1. Ac₂O₃ (space group C2/m, #12): DFT (r2SCAN) ρ_calc 9.01 g/cm3, energy above the convex hull of competing phases 22 meV atom⁻¹, E_coh per atom 6.68 eV/atom [expt.: Ac2O3 (hexagonal, P-3m1): density 9.19 g/cm³ (293 K)]
2. HgCu₂O₂ (space group P4₁2₁2, #92): hybrid DFT (HSE06) calculated band-gap energy 1.37 eV
3. AlY₃Si₅ (space group I4₁md, #109), spin-orbit: if heavy: DFT (r2SCAN) r2SCAN logarithmically averaged phonon energy ħω_log, with the spin-orbit coupling correction if any 17.0 meV, clean-limit London penetration depth (r2SCAN, with any spin-orbit correction) 68 nm, clean-limit coherence length (r2SCAN, with any SOC correction) 67 nm, relative spread of the superconducting gap over the Fermi surface (r2SCAN, with any SOC correction) 17 %, λ × mean-squared phonon energy from r2SCAN (SOC correction included, if any) 469 meV²
4. Ni₃Li (space group Pm-3m, #221): DFT (r2SCAN) max. atomic moment 0.62 Bohr magnetons, magnetization 0.45 T, modulus of the electron spin polarization P(EF) 63 %, energy of the lowest non-ferromagnetic order relative to the ferromagnetic state 48 meV per magnetic atom
5. hollandite TiO2 (space group I4/m), temperature: 300: r2SCAN+U c-axis lattice thermal conductivity at 300 K from the Boltzmann transport equation with r2SCAN+U 9.17 W/mK [expt.: TiO2 (tetragonal): thermal conductivity 13 W/(m K) (single crystal, along c, 298 K)]
6. K2(NO3)(N3) (space group P-421m): r2SCAN+rVV10 ρ_calc 2.28 g/cm3, energy above the convex hull of competing phases 72 meV atom⁻¹, E_coh per atom 4.00 eV/atom
7. V2CH (space group R-3m): DFT (r2SCAN) ρ_calc 5.67 g/cm3, energy above the convex hull of competing phases 7 meV atom⁻¹, D(EF) 0.53 per eV per atom
8. Al₂MgGeAs₄ (space group I-4, #82): DFT (r2SCAN) bulk modulus 67 GPa
9. SnNiTh (space group P6₃mc, #186): DFT (r2SCAN) κL along the highest-κ direction at 300 K (r2SCAN, BTE) 2.41 W/mK
10. Nb₅SiSb₂ (space group Pnma, #62): r2SCAN+rVV10 average volume per atom 18.5 Å^3/atom
11. Ga₄ZnAs₄S (space group R3m, #160): DFT (r2SCAN) calculated minimum direct band gap 1.04 eV
12. PtCoSi (space group Pnma, #62): DFT (r2SCAN) magnetic moment 0.23 Bohr magnetons per atom
13. AgMg2ScS4 (space group Cmmm): r2SCAN+rVV10 bulk modulus 83 GPa
14. Mo₂BaK₂O₈ (space group R3m, #160), gap: G0W0: G₀W₀@r2SCAN calculated G0W0 direct quasiparticle gap 7.12 eV
15. Ta₂Hf₄C₅ (space group R-3m, #166): r2SCAN+D4 ρ_calc 13.40 g/cm3, energy above the convex hull of competing phases 6 meV atom⁻¹, D(EF) 0.19 per eV per atom
16. ordered CdTe₀.₅S₀.₅ (space group I-42d, #122), temperature: 300: hybrid DFT (HSE06) HSE06 lattice thermal conductivity κ_lat in the c direction at 300 K from the phonon Boltzmann equation 5.35 W/mK
17. MoTiHgO₆ (space group Pbcn, #60): r2SCANh magnetic moment 0.00 Bohr magnetons per atom
18. Ga₂As₂H₂ICl (space group Pm, #6): HSE06+D3 calculated band-gap energy 1.62 eV
19. OsRuReB₆ (space group Ama2, #40): hybrid DFT (HSE06) ρ_calc 11.31 g/cm3, energy above the convex hull of competing phases 12 meV atom⁻¹
20. Mo₂BiLu₃O₁₂ (space group P2, #3), (013) facet: r2SCAN+U specific surface energy 0.79 J m⁻²
21. InYN₂ (space group P3m1, #156): hybrid DFT (HSE06) calculated minimum direct band gap 1.92 eV
22. ordered Ga₀.₂₅Al₀.₇₅As (space group P6₃mc, #186): Boltzmann equation in r2SCAN relative coherence contribution to the lattice thermal conductivity at 300 K (BTE, r2SCAN) 0.60 %, ratio of maximum to minimum directional lattice thermal conductivity at 300 K from the Boltzmann transport equation with the r2SCAN functional 1.04, lattice contribution to the thermal conductivity along the least conducting axis at 300 K, calculated by solving the BTE with the r²SCAN functional 41.12 W/mK, ⟨Γ/ω⟩ (phonon BTE, r2SCAN, 300 K) 0.35 %, directionally averaged lattice contribution to the thermal conductivity at 300 K (DFT, r2SCAN) 41.6 W/mK
23. ordered Mg₀.₇₅Cd₀.₂₅Sb₂ (space group P1, #1): perturbation theory (r2SCAN) ε∞ (AMSET input) 9.7
24. V₂Y₅O₁₂ (space group P-1, #2): r2SCAN+U, an upper bound polar well depth 0.0 meV atom⁻¹, polarization switching barrier 0.0 meV atom⁻¹
25. HfO2 (space group P42/nmc): DFT-PBEsol ρ_calc 10.64 g/cm3, energy above the convex hull of competing phases 45 meV atom⁻¹ [expt.: HfO2 (tetragonal, P42/nmc): density 10 g/cm³ (high-temperature form)]
26. Pt₂FeAgO₆ (space group C2/m, #12), temperature: 300: Boltzmann equation in PET-OMat, on a structure that the potential relaxed and DFT didn't proportion of lattice thermal conductivity due to interband phonon tunnelling at 300 K (Boltzmann transport, machine-learned interatomic potential) 0.62 %, Γ_4ph/Γ_total of heat-carrying modes (300 K, BTE, ML potential) 8.0 %, Λ50 at 300 K (phonon BTE, MLIP) 83.4 nm, a-axis lattice thermal conductivity at 300 K (BTE, machine-learned potential) 26.36 W/mK, BTE-calculated LTC along the b axis at 300 K using a machine-learning force field (MLFF) 27.59 W/mK, phonon thermal conductivity along the c axis at 300 K from the BTE with an ML potential 8.08 W/mK
27. Ti₂ScRbO₆ (space group R-3, #148): PBE0 magnetic moment 0.00 Bohr magnetons per atom
28. TcP (space group F-43m, #216): HSE06+D3 calculated minimum direct band gap 0.68 eV, calculated electronic band gap Eg with SOC included 0.33 eV, ρ_calc 6.37 g/cm3, energy above the convex hull of competing phases 437 meV atom⁻¹
29. NbCa₆O₈ (space group Cmmm, #65), gap: G0W0, wavelength: 589, thickness: 500: G₀W₀@r2SCAN calculated G0W0 band gap to which the spectrum is shifted 1.93 eV, calculated G0W0 band gap 1.93 eV
30. MgSc₂B₆ (space group Cmmm, #65): DFT (r2SCAN) ρ_calc 3.35 g/cm3, energy above the convex hull of competing phases -1 meV atom⁻¹, E_coh per atom 5.88 eV/atom, D(EF) 0.17 per eV per atom
31. RuMgGdB₆ (space group Pmma, #51): DFT (r2SCAN) ΔEf -0.53 eV/atom
32. NiMgP (space group F-43m, #216): DFT (r2SCAN) ΔEf -0.48 eV/atom